clean Mo(110) surface, surface Mo atom (bonded to 10 Mo, and to W of the adsorbate; level with the adsorbate-free surface's top heavy atom) beside intact adsorbed W(NtBu)2(NMe2)2, adsorption density 0.65 nm⁻² by r2SCAN ΔSCF on r2SCAN+rVV10 geometries (remark: its lab check passed, but had no case like this; partly dissociated, with a bond stretched by over 18%; at best metastable, as a reacted form is lower) → Mo 3d5/2 binding energy (referenced to the Fermi level, calibrated to one measured line) 227.64 eV, Mo 3d5/2 core-level shift with respect to the substrate line -0.25 eV, ΔBE_initial(Mo 3d5/2) vs. substrate peak -0.24 eV, Mo 3d5/2 final-state shift vs. the substrate line -0.01 eV